amorphous SiO2 with 1.4 free OH per nm², etch step (*O)2Si(OH)2 + H2O(g) → (*O)Si(OH)3 + *OH (H2O breaking the Si-O back bond; once the site has reacted with 1 H2O), at the Si that starts bonded to O at 1.61, O at 1.62, O at 1.63 and O at 1.63 Å, whose 1.63 Å bond breaks, 1.45 nm² cell by HSE06-D3(BJ)//r2SCAN+rVV10 with a CCSD(T) cluster correction (remark: not checked against measurements; one patch of a glass that a learned potential made; one site of one small amorphous model; the surface is metastable, as it has a lower form) -> adsorption energy ΔE_ads of the unreacted species (more negative = more strongly bound) -0.57 eV, product energy relative to the separated reactants -0.15 eV